First-principles data

O-deficient orthorhombic Pca2_1 Hf0.5Zr0.5O2 with uncompensated vacancies on 3.12% of the O sites, (001) film, 0% biaxial strain, one Hf16Zr16O62 SQS
functional: DFT-PBEsol
remark: not checked against measurements
a-axis length: 5.238 Å
unit-cell parameter b: 5.036 Å
unit-cell parameter c: 5.036 Å

Al0.67Sc0.33N with dual cation substitution by Ca (2.08%) and Hf (2.08%) in the layered-hexagonal (h-BN-type) phase, layers held planar, cell and ions relaxed to zero stress, single Al30Sc16HfCaN48 SQS cell
functional: DFT (LDA)
remark: not checked against measurements
a-axis length: 3.430 Å
unit-cell parameter c: 4.256 Å

D022 TaNi3
functional: RPBE
unit cell dimension a: 3.665 Å
c-axis length: 7.553 Å
observed: a = 3.627, c = 7.455 Å (D022)

wurtzite GaN with Ca on 25% of the cation sites and Ge on 25% of the cation sites, stress-free, one quasi-random Ga24Ca12Ge12N48 cell
functional: DFT (LDA)
remark: not checked against measurements
a-axis length: 3.294 Å
unit-cell parameter c: 5.234 Å

Zr5CuSb3 (P63/mcm)
functional: DFT-r2SCAN
unit cell dimension a: 8.613 Å
c-axis length: 5.823 Å
observed: a = 8.526, c = 5.786 Å (Hf5Sn3Cu type)

anatase TiO2 with 1 Sn for Ti in 8 formula units, (101) film at +2% biaxial strain, space group Cm, the ideal anatase cell's axes
functional: r2SCAN+rVV10
remark: not checked against measurements
unit-cell dimension a: 3.746 Å
b lattice parameter: 3.868 Å
c-axis length: 9.841 Å
V/Z: 35.64 Å^3
max. cell-angle deviation from 90°: 1.6 degrees

B3-type GaN with cation-site occupancies of 25% Ca and 12.5% Ta, cell and ions relaxed to zero stress, single Ga30Ca12Ta6N48 SQS cell
functional: r2SCAN+rVV10
remark: not checked against measurements
a-axis length: 4.712 Å

Ca3Ag8 (Im-3m)
functional: DFT-r2SCAN
unit cell dimension a: 9.914 Å